According to SOGGA, B20 RuGe [P213] has a cell volume per atom of 14 Å³ per atom.